1. tetragonal PdRuGe2 [P4/mmm, No. 123]: r2SCAN-L density of states within about 0.2 eV of the Fermi level 0.497 states/eV per atom, mean Fermi velocity 4.796 10⁵ m/s
2. AgSn2 [I4/mcm], on the lattice of AgIn2: HISS density of states within about 0.2 eV of the Fermi level 0.360 states/eV per atom
3. tetragonal InZnSc2 [P4/mmm, No. 123], +4.5% shear, axes [100] and [001]: hybrid DFT (HSE06) density of states within about 0.2 eV of the Fermi level 0.501 states/eV per atom, mean Fermi velocity 4.196 10⁵ m/s, energy relative to the unstrained cell 10.29 meV/atom, shear stress 3.546 GPa
4. CrB-type calcium monosilicide [Cmcm, No. 63]: DFT-LDA density of states within about 0.2 eV of the Fermi level 0.479 states/eV per atom, mean Fermi velocity 3.700 10⁵ m/s
5. monoclinic Nb4C2SeSTe2 [Cm, No. 8]: DFT (r2SCAN) density of states within about 0.2 eV of the Fermi level 0.161 states/eV per atom
6. monoclinic PbSi4C3Ge2 [Cm, No. 8]: r2SCAN+rVV10 density of states within about 0.2 eV of the Fermi level 0.098 states/eV per atom
7. orthorhombic NiCoW2 [Pmm2, No. 25]: DFT (PBEsol) density of states within about 0.2 eV of the Fermi level 0.678 states/eV per atom, mean Fermi velocity 3.966 10⁵ m/s, shear modulus (Hill average) 100.3 GPa, Young's modulus (Hill average) 270.6 GPa, Poisson's ratio (Hill average) 0.349, longitudinal speed of sound in a polycrystal 5.238 km/s
8. tetragonal In4AuCu [P4/mmm, No. 123]: hybrid DFT (HSE06) density of states within about 0.2 eV of the Fermi level 0.325 states/eV per atom
9. MgZrRuAg [P4mm], on the lattice of MgZrRuRh: DFT-LDA density of states within about 0.2 eV of the Fermi level 0.613 states/eV per atom, mean Fermi velocity 3.456 10⁵ m/s
10. orthorhombic YGeBi [Cmcm, No. 63]: hybrid DFT (HSE06) density of states within about 0.2 eV of the Fermi level 0.326 states/eV per atom
11. monoclinic Ag5Ir2 [C2/m, No. 12]: HSEsol+SOC density of states within about 0.2 eV of the Fermi level 0.434 states/eV per atom
12. tetragonal PtTi2Si2 [P4/mbm, No. 127]: BLYP density of states within about 0.2 eV of the Fermi level 0.694 states/eV per atom
13. VW3CN3 [Pmm2]: r2SCAN+SOC density of states within about 0.2 eV of the Fermi level 0.401 states/eV per atom
14. tetragonal Zn4Ca [I4/mmm, No. 139], constrained to the CaAl4 lattice: WC density of states within about 0.2 eV of the Fermi level 0.540 states/eV per atom
15. tetragonal Cu2Ti3 [I4/mmm, No. 139], at a pressure of 8 GPa: DFT-LDA density of states within about 0.2 eV of the Fermi level 0.932 states/eV per atom
16. orthorhombic Si2Te [Cmcm, No. 63], at a pressure of 2 GPa: LAK density of states within about 0.2 eV of the Fermi level 0.064 states/eV per atom